First-principles data

EAM (force field) predicts that Co<sub>2</sub>Pt<sub>3</sub>Ni [P4/mmm, No. 123] has a shear modulus (Hill average) of 62.96 GPa, a Young's modulus (Hill average) of 172.9 GPa, an elastic constant C11 of 330.3 GPa, an elastic constant C12 of 161.4 GPa, an elastic constant C13 of 205.2 GPa and an elastic constant C33 of 252.0 GPa.

PET-OMat-S (machine-learned potential) predicts that Y4SnSbS2 [P2/m] has a shear modulus (Hill average) of 35.68 GPa, a Young's modulus (Hill average) of 90.84 GPa, a highest zone-centre vibration of the computed cell of 234.8 cm⁻¹, a Poisson's ratio (Hill average) of 0.273, a longitudinal speed of sound in a polycrystal of 4.609 km/s and a transverse speed of sound in a polycrystal of 2.575 km/s.

PET-OMat-S (machine-learned potential) gives RbCdSbCl6 [P312] a shear modulus (Hill average) of 4.96 GPa, a Young's modulus (Hill average) of 13.22 GPa, an elastic constant C11 of 26.65 GPa, an elastic constant C12 of 15.62 GPa, an elastic constant C13 of 8.73 GPa and an elastic constant C33 of 12.49 GPa.

PBEsol gives K<sub>6</sub>H<sub>4</sub>ClF [C2/m, No. 12] a shear modulus (Hill average) of 10.97 GPa, a Young's modulus (Hill average) of 26.92 GPa, a highest zone-centre vibration of the computed cell of 749.0 cm⁻¹, an energy of mixing from K3H2F and K3H2Cl in the P-3m1 structure of 13.12 meV/atom, a Poisson's ratio (Hill average) of 0.227 and a longitudinal speed of sound in a polycrystal of 4.193 km/s.

MACE-MPA-0+D3(BJ) (machine-learned potential) gives Hf2ZrS2Se4 [C2/m] a shear modulus (Hill average) of 26.14 GPa, a Young's modulus (Hill average) of 62.81 GPa and a Poisson's ratio (Hill average) of 0.202.

PET-OMAD-S (machine-learned potential) gives Ti<sub>4</sub>C<sub>2</sub>PSe [P-6m2, No. 187] a shear modulus (Hill average) of 126.9 GPa, a Young's modulus (Hill average) of 307.2 GPa, an elastic constant C11 of 304.3 GPa, an elastic constant C12 of 101.5 GPa, an elastic constant C13 of 106.8 GPa and an elastic constant C33 of 355.9 GPa.

PET-OMAD-S (machine-learned potential) gives Cu<sub>2</sub>HgSnSe<sub>2</sub>Te<sub>2</sub> [C2, No. 5] a shear modulus (Hill average) of 17.90 GPa, a Young's modulus (Hill average) of 48.30 GPa and a Poisson's ratio (Hill average) of 0.349.

PET-MAD-S 1.6 (machine-learned potential) predicts that Au<sub>8</sub>Ag<sub>2</sub>InSn [C2/m, No. 12] has a shear modulus (Hill average) of 11.28 GPa, a Young's modulus (Hill average) of 32.63 GPa, a highest zone-centre vibration of the computed cell of 137.1 cm⁻¹, an energy of mixing from Au4AgIn and Au4AgSn in the C2/m structure of 0.208 meV/atom, a Poisson's ratio (Hill average) of 0.446 and a longitudinal speed of sound in a polycrystal of 2.764 km/s.

PET-OMAD-S (machine-learned potential) gives Pt<sub>2</sub>AuPd<sub>5</sub> [I4/mmm, No. 139] a shear modulus (Hill average) of 47.41 GPa, a Young's modulus (Hill average) of 132.1 GPa, an elastic constant C11 of 278.4 GPa, an elastic constant C12 of 149.9 GPa, an elastic constant C13 of 189.3 GPa and an elastic constant C33 of 240.4 GPa.

Experiment gives GeO2 (amorphous) a Poisson's ratio of 0.209 (298 K). Experiment gives GeO2 (amorphous, glass) a Young's modulus of 43.3 GPa. Experiment gives GeO2 (amorphous, vitreous) a shear modulus of 18.1 GPa (298 K). Experiment gives GeO2 (rutile, P42/mnm) a longitudinal speed of sound of 8.56 km/s (293 K, Hill average of single-crystal elastic constants, ultrasonic pulse), a transverse speed of sound of 4.9 km/s (298 K) and a Debye temperature of 773.3 K (293 K, from elastic constants, Hill average of single-crystal elastic constants, ultrasonic pulse). SevenNet-l3i5 (machine-learned potential) gives alpha-PbO2-type germanium dioxide a shear modulus (Hill average) of 122.0 GPa, a Young's modulus (Hill average) of 308.4 GPa, a Poisson's ratio (Hill average) of 0.263, a longitudinal speed of sound in a polycrystal of 7.897 km/s, a transverse speed of sound in a polycrystal of 4.476 km/s and an elastic Debye temperature of 699.5 K.

HISS gives GaAl<sub>3</sub>P<sub>3</sub>Bi [R3m, No. 160] a shear modulus (Hill average) of 47.77 GPa, a Young's modulus (Hill average) of 119.7 GPa, an elastic constant C11 of 151.3 GPa, an elastic constant C12 of 48.41 GPa, an elastic constant C13 of 41.18 GPa and an elastic constant C33 of 161.0 GPa.

MACE-MPA-0 (machine-learned potential) predicts that CoAg<sub>2</sub>Cu<sub>2</sub> [I4/mmm, No. 139] has a shear modulus (Hill average) of 37.43 GPa, a Young's modulus (Hill average) of 100.8 GPa, an elastic constant C11 of 168.7 GPa, an elastic constant C12 of 62.76 GPa, an elastic constant C13 of 100.4 GPa and an elastic constant C33 of 120.9 GPa.